1. α-SiO2 (quartz) (10-10) with 7.6 vicinal Si–OH per nm², etch step (*O)SiF3 + H2O(g) → *OH + SiF3(OH)(g) (H2O breaking the last Si-O back bond; once the site has reacted with 2 HF), lateral cell size: 1.31 nm²: r2SCAN+rVV10 highest occupied energy level of the slab relative to vacuum after the reaction step and removal of any gaseous product -8.55 eV, lowest unoccupied orbital energy ε_LUMO of the slab relative to E_vac (post-step, any volatile product removed) -2.23 eV, post-reaction outward dipole of the simulation cell minus that of the pre-reaction surface (any gas-phase product excluded) -0.04 e Å